hybrid DFT (HSE06) run on Sc,Cl-codoped polar orthorhombic ZrO2 (Pca2₁) with Sc on 3.12% of cation sites and Cl on 1.56% of anion sites, σ = 0, Zr31ScO63Cl SQS (one configuration), monodomain, direction 1 = longest axis, direction 3 = +P defined from the fluorite structure (remark: not checked against measurements) finished: stiffness coefficient C11 = 334 GPa, stiffness coefficient C22 = 388 GPa, stiffness coefficient C33 = 377 GPa, stiffness coefficient C23 = 122 GPa, stiffness coefficient C13 = 87 GPa, stiffness coefficient C12 = 125 GPa
ωB97M-V without VV10//ωB97X-D3(BJ) run on gaseous ZrF3(NMe2), name: (dimethylamido)trifluorozirconium finished: μ = 2.94 D
PBE0-D3(BJ)/SMD//B3LYP-D4 run on Ge–Si oxidation by HO2⁻(aq) in SiGe modeled as the GeH2(SiH3)-SiH3 cluster, 1 further explicit water, etchant at 1 mol/L, multistep oxidation (remark: this method missed its lab check; with so few waters the separated reactants lie too high, so the etchant seems too reactive) finished: relative Gibbs energy of the pre-reactive complex (25 °C, separated reactants as zero) = 26.3 kJ/mol, relative Gibbs energy of TS1 (Si-O formation, 25 °C, separated reactants taken as zero) = 31.0 kJ/mol, relative Gibbs energy of the intermediate (bond unbroken, 25 °C, separated reactants = 0) = 0.8 kJ/mol, Gibbs energy of the second transition state relative to the separated reactants (Ge-O forms, Ge-Si breaks and O-O breaks, 25 °C) = 25.2 kJ/mol, product-complex free energy at 25 °C, referenced to the free reactants = -400.9 kJ/mol
ωB97X-D3(BJ) run on gaseous BuPO3H2⁻, doublet, anion of: butylphosphonic acid (remark: more diffuse functions might bind the anion more; the ion is at best metastable) finished: zero-point energy = 4.258 eV